Simulation summary

When an O vacancy in amorphous InGaZnO4 of low density (4.75 g/cm³) (168-atom sample no. 8) is calculated with HSE06 (relaxed in HSE06) (remark: a learned potential made the glass; not checked against measurements; the RPA puts such levels lower in energy; corrected for the glass's own relaxation), the depth of the thermodynamic transition level ε(+2/0) below the CBM, using the most stable site for each charge is 0.17 eV. We ran ωB97M-V//r²SCAN+rVV10 on the reaction O-H* + Ru(EtCp)(NC4H4) → O-Ru(NC4H4)* + EtCpH (Ru(EtCp)(NC4H4) = (ethylcyclopentadienyl)(pyrrolyl)ruthenium) on a-SiO$_2$ with a surface OH coverage of 4.1 per nm² (1.45 nm² cell) (remark: not checked against measurements; one patch of a glass that a learned potential made; the reference surface relaxed to a lower form; the slab has a lower form) and found that its reaction energy to the adsorbed products, relative to the separated reactants is 0.30 eV, its ΔE, separated reactants → separated products is 2.30 eV, its ΔE$_{rxn}$ (separated reactants → separated products, surface annealed) is 1.75 eV and its ΔE$_{des}$ (gaseous product) is 2.00 eV. We ran r²SCAN+rVV10 on an adsorbed Mo monomer on a pseudomorphic Pt double layer on Ru(0001) (remark: the adatom is metastable, as it's lower once it enters or rearranges the surface; functionals disagree on its spin; the added element's arrangement is assumed) and found that its nearest-neighbor Pt distance at the lowest-energy site is 2.49 Å, its z$_{ad}$ − z$_{top}$(clean) at the lowest-energy site is 1.99 Å, its QTAIM (Bader) charge at the minimum-energy site is 0.93 e and its adatom local spin magnetic moment, magnitude, by Hirshfeld analysis at the energetically most favourable site is 2.68 μ_B. We ran RPBE on r²SCAN geometries on a lattice Si atom given an initial recoil energy in Si$_3$N$_4$ (trisilicon tetranitride) (β-Si3N4 structure, bonded to 4 N, 182-atom cell at 0 K, kicked about 3° off [11-20], 25° from pointing at a bonded neighbour, on a line that passes 0.7 Å from the N atom 1.6 Å ahead, one trajectory after a recoil of 39.1 eV) (remark: not checked against measurements) and found that its trajectory's peak potential energy above that of the defect-free crystal is 31.25 eV. When a T-phase (P42/nmc) HfO$_2$ (110) film with 6 layers of metal ions and vacuum on both sides (indexed on a 3.6 × 3.6 × 5.2 Å cell, with 1 H2O taken up on each face per 26 Å² cell) is calculated with r²SCAN on r²SCAN+rVV10 geometries (remark: not checked against measurements), the ΔE$_{bulk}$ of the parent phase relative to the m-phase (P21/c) is 147.5 meV per cation. When the elementary step CH$_2$N* + * → CH$_2$* + N* on θ-CuAl$_2$(001) with Al termination is calculated with RPBE//rev-vdW-DF2, the reaction barrier measured from the adsorbed reactant is 1.10 eV. When an F atom (bonded to S; one of 4 alike) of intact adsorbed SF4 on bare Si(100), with buckled dimers (p(2×2)) (coverage 0.85 per nm²) is calculated with r²SCAN on r²SCAN+rVV10 geometries (remark: at best metastable, as a reacted form is lower), the ground-state QTAIM charge of F is -0.67 e, the Bader charge of F with the core hole (hole charge included) is 0.01 e, the Bader electron gain ΔN of the adsorbate in response to core ionization (overestimates the transferred charge) is 0.37 and the max–min spread in initial-state F 1s chemical shifts among like atoms is 0.10 eV. We ran B2GP-PLYP-D3(BJ)//ωB97X-D3(BJ) on gaseous MoCl3(OiPr) (name: trichloro(isopropoxo)molybdenum) (remark: not checked against measurements) and found that its vertical ionization potential is 7.91 eV, its adiabatic ionization potential is 7.61 eV, its VEA is 1.23 eV, its adiabatic EA is 2.21 eV and its E(neutral) − E(anion) at the anion's equilibrium geometry is 3.04 eV.